r2SCAN molecular dynamics predicts that the recoil ejection of ZrF from the surface of fluorinated monoclinic ZrO2(-111), with 18.0 F per nm² (kick along the outward normal to the group ZrF as a whole, which has 3 Zr-O and 4 Zr-F bonds to the surface and whose Zr lies 1.80 Å below the highest atom, 1.33 nm² cell at 0 K) (remark: not checked against measurements; it probably comes clear as an ion, and the cost of making it neutral is counted) has an outward kinetic energy left to the ZrF3 once it has escaped (estimated after a recoil of 15.45 eV) of 0.28 eV.